First-principles data

[optB88-vdW] WMoS2Te2 [P3m1], Bi substituting for Te (next to 3 Mo), 1 in 8: energy of substitution = 1.27 eV
[WC] MoAsP [#8]: near-Fermi-level density of states (DOS, window half-width ≈ 0.4 eV) = 0.329 states/eV per atom
[HSE06] Na3In2CoO6 [C2/m], (010) surface, 4.7 Å film: electron affinity (EA) = 2.85 eV
[r²SCAN] TaNb₂Ge₆ [#21]: near-Fermi-level density of states (DOS, window half-width ≈ 0.4 eV) = 0.326 states/eV per atom, mixing enthalpy with respect to P6222 TaGe₂ and P6222 NbGe₂ = -1.146 meV atom⁻¹